[r2SCAN with spin–orbit coupling] Ni8Bi8SI [P4], r2SCAN structure: ρλ along the a axis at constant λ = 76.5 ×10⁻¹⁶ Ω m², c-axis ρ₀λ figure of merit in the constant-mean-free-path approximation = 13.9 ×10⁻¹⁶ Ω m², resistivity-mean free path product ρλ in the constant-λ approximation (from the orientationally averaged conductivity) = 30.6 ×10⁻¹⁶ Ω m²
[LAK] ScAg2In [Fm-3m], r2SCAN structure: ρ₀λ figure of merit in the constant-mean-free-path approximation = 16.7 ×10⁻¹⁶ Ω m²
[HSE06 hybrid DFT] L21 Ni2TiIn, r2SCAN structure (remark: the lattice has imaginary phonons at 295 K in one or more functionals): ρ₀λ figure of merit in the constant-mean-free-path approximation = 11.1 ×10⁻¹⁶ Ω m²
[LAK] Ni2TaAl [Fm-3m], r2SCAN structure (remark: the lattice has imaginary phonons at 295 K in one or more functionals): ρ₀λ figure of merit in the constant-mean-free-path approximation = 12.1 ×10⁻¹⁶ Ω m²
[DFT (PBEsol)] LiRhSn4 [I4/mcm], r2SCAN structure: ρλ along the a axis at constant λ = 43.9 ×10⁻¹⁶ Ω m², c-axis ρ₀λ figure of merit in the constant-mean-free-path approximation = 17.6 ×10⁻¹⁶ Ω m², resistivity-mean free path product ρλ in the constant-λ approximation (from the orientationally averaged conductivity) = 29.3 ×10⁻¹⁶ Ω m²
[HSE06 hybrid DFT] SrIr2B2 [Fddd], r2SCAN structure, axes a < b < c: ρλ along the a axis at constant λ = 51.9 ×10⁻¹⁶ Ω m², ρλ along the b axis at constant λ = 37.9 ×10⁻¹⁶ Ω m², c-axis ρ₀λ figure of merit in the constant-mean-free-path approximation = 98.3 ×10⁻¹⁶ Ω m², resistivity-mean free path product ρλ in the constant-λ approximation (from the orientationally averaged conductivity) = 53.7 ×10⁻¹⁶ Ω m²
[HSE06 hybrid DFT] Ni3Sn [P63/mmc], r2SCAN structure: ρλ along the a axis at constant λ = 18.1 ×10⁻¹⁶ Ω m², c-axis ρ₀λ figure of merit in the constant-mean-free-path approximation = 7.41 ×10⁻¹⁶ Ω m², resistivity-mean free path product ρλ in the constant-λ approximation (from the orientationally averaged conductivity) = 12.2 ×10⁻¹⁶ Ω m²
[HSE06 hybrid DFT] Li2ZnSi [P63/mmc], r2SCAN structure: ρλ along the a axis at constant λ = 36.3 ×10⁻¹⁶ Ω m², c-axis ρ₀λ figure of merit in the constant-mean-free-path approximation = 152 ×10⁻¹⁶ Ω m², resistivity-mean free path product ρλ in the constant-λ approximation (from the orientationally averaged conductivity) = 48.6 ×10⁻¹⁶ Ω m²
[r2SCAN meta-GGA] Th3P4-type La3Te4, r2SCAN structure (remark: without dispersion, so weakly bound layers or chains may lie too far apart): ρ₀λ figure of merit in the constant-mean-free-path approximation = 29.4 ×10⁻¹⁶ Ω m²
[DFT (PBEsol)] CaAu4Cd2 [I4/mmm], r2SCAN structure: ρλ along the a axis at constant λ = 14.9 ×10⁻¹⁶ Ω m², c-axis ρ₀λ figure of merit in the constant-mean-free-path approximation = 16.9 ×10⁻¹⁶ Ω m², resistivity-mean free path product ρλ in the constant-λ approximation (from the orientationally averaged conductivity) = 15.5 ×10⁻¹⁶ Ω m²
[TASK] L10 MgIn (remark: not checked against measurements): ρλ along the a axis at constant λ = 8.86 ×10⁻¹⁶ Ω m², c-axis ρ₀λ figure of merit in the constant-mean-free-path approximation = 10.2 ×10⁻¹⁶ Ω m², ρλ averaged over directions at constant λ = 9.26 ×10⁻¹⁶ Ω m²
[DFT (PBEsol)] Pt2Te3 [R-3m], r2SCAN structure (remark: without dispersion, so weakly bound layers or chains may lie too far apart): ρλ along the a axis at constant λ = 22.1 ×10⁻¹⁶ Ω m², c-axis ρ₀λ figure of merit in the constant-mean-free-path approximation = 57.9 ×10⁻¹⁶ Ω m², resistivity-mean free path product ρλ in the constant-λ approximation (from the orientationally averaged conductivity) = 27.9 ×10⁻¹⁶ Ω m²
[HSE06 hybrid DFT] Ta2Be [I4/mcm] (remark: not checked against measurements): ρλ along the a axis at constant λ = 15.5 ×10⁻¹⁶ Ω m², c-axis ρ₀λ figure of merit in the constant-mean-free-path approximation = 10.3 ×10⁻¹⁶ Ω m², ρλ averaged over directions at constant λ = 13.3 ×10⁻¹⁶ Ω m²
[RPBE] MgIn3 [Pm-3m] (remark: not checked against measurements): ρ₀λ figure of merit in the constant-mean-free-path approximation = 9.84 ×10⁻¹⁶ Ω m²
[r2SCAN with spin–orbit coupling] Nb5Ga13 [Cmmm], r2SCAN structure, axes c < a < b: ρλ along the a axis at constant λ = 27.0 ×10⁻¹⁶ Ω m², ρλ along the b axis at constant λ = 47.5 ×10⁻¹⁶ Ω m², c-axis ρ₀λ figure of merit in the constant-mean-free-path approximation = 21.6 ×10⁻¹⁶ Ω m², resistivity-mean free path product ρλ in the constant-λ approximation (from the orientationally averaged conductivity) = 28.7 ×10⁻¹⁶ Ω m²
[r2SCAN meta-GGA] TaPtTe5 [Cmcm], r2SCAN structure, axes a < b < c (remark: without dispersion, so weakly bound layers or chains may lie too far apart): ρλ along the a axis at constant λ = 23.6 ×10⁻¹⁶ Ω m², ρλ along the b axis at constant λ = 505 ×10⁻¹⁶ Ω m², c-axis ρ₀λ figure of merit in the constant-mean-free-path approximation = 34.9 ×10⁻¹⁶ Ω m², resistivity-mean free path product ρλ in the constant-λ approximation (from the orientationally averaged conductivity) = 41.2 ×10⁻¹⁶ Ω m²
[DFT (PBEsol)] LiYCu2P2 [P-3m1], r2SCAN structure: ρλ along the a axis at constant λ = 68.1 ×10⁻¹⁶ Ω m², c-axis ρ₀λ figure of merit in the constant-mean-free-path approximation = 54.0 ×10⁻¹⁶ Ω m², resistivity-mean free path product ρλ in the constant-λ approximation (from the orientationally averaged conductivity) = 62.7 ×10⁻¹⁶ Ω m²
[DFT (PBEsol)] hexagonal Pd2Si, r2SCAN structure: ρλ along the a axis at constant λ = 22.5 ×10⁻¹⁶ Ω m², c-axis ρ₀λ figure of merit in the constant-mean-free-path approximation = 14.4 ×10⁻¹⁶ Ω m², resistivity-mean free path product ρλ in the constant-λ approximation (from the orientationally averaged conductivity) = 18.9 ×10⁻¹⁶ Ω m²
[LAK] Sr2Rh [Fm-3m], r2SCAN structure (remark: the lattice has imaginary phonons at 295 K in one or more functionals): ρ₀λ figure of merit in the constant-mean-free-path approximation = 16.7 ×10⁻¹⁶ Ω m²
[DFT (PBEsol)] Pt5CdP [P4/mmm], r2SCAN structure: ρλ along the a axis at constant λ = 15.5 ×10⁻¹⁶ Ω m², c-axis ρ₀λ figure of merit in the constant-mean-free-path approximation = 14.8 ×10⁻¹⁶ Ω m², resistivity-mean free path product ρλ in the constant-λ approximation (from the orientationally averaged conductivity) = 15.3 ×10⁻¹⁶ Ω m²
[r2SCAN meta-GGA] ZrNiGa [P-62m], r2SCAN structure: ρλ along the a axis at constant λ = 224 ×10⁻¹⁶ Ω m², c-axis ρ₀λ figure of merit in the constant-mean-free-path approximation = 9.06 ×10⁻¹⁶ Ω m², resistivity-mean free path product ρλ in the constant-λ approximation (from the orientationally averaged conductivity) = 25.1 ×10⁻¹⁶ Ω m²
[DFT (PBEsol)] B19 AuCd (remark: not checked against measurements): ρλ along the a axis at constant λ = 8.61 ×10⁻¹⁶ Ω m², ρλ along the b axis at constant λ = 8.89 ×10⁻¹⁶ Ω m², c-axis ρ₀λ figure of merit in the constant-mean-free-path approximation = 9.60 ×10⁻¹⁶ Ω m², ρλ averaged over directions at constant λ = 9.02 ×10⁻¹⁶ Ω m²
[r2SCAN with spin–orbit coupling] Heusler YPd2Pb [Fm-3m], r2SCAN structure (remark: the lattice has imaginary phonons at 295 K in one or more functionals): ρ₀λ figure of merit in the constant-mean-free-path approximation = 14.6 ×10⁻¹⁶ Ω m²
[HSE06 hybrid DFT] YCuSb2 [P4/nmm], r2SCAN structure: ρλ along the a axis at constant λ = 14.4 ×10⁻¹⁶ Ω m², c-axis ρ₀λ figure of merit in the constant-mean-free-path approximation = 56.9 ×10⁻¹⁶ Ω m², resistivity-mean free path product ρλ in the constant-λ approximation (from the orientationally averaged conductivity) = 19.2 ×10⁻¹⁶ Ω m²